Calculations on the reaction Ru(EtCp)2* → Ru(EtCp)* + (EtCp)* on Ru(0001) precovered with 10.1 H per nm² (surface cell area 1.59 nm²) with rev-vdW-DF2 (remark: this method missed its lab check on clean surfaces' barriers; the search may have missed a lower arrangement of the layer; the clean surface's value is doubtful; DFT didn't follow the whole path) yield a change in transition-state energy from the clean surface, with both energies relative to the gas of 0.04 eV. With rev-vdW-DF2, we obtain for MoF6* dissociation to MoF5* + F* on Zn/Mo(110) with 14.3 Zn atoms/nm² (surface cell area 1.12 nm²) (remark: this method missed its lab check on clean surfaces' barriers; DFT didn't follow the whole path; the clean surface's value is doubtful; it binds differently on the clean surface) a change in transition-state energy from the clean surface, with both energies relative to the gas of 1.18 eV.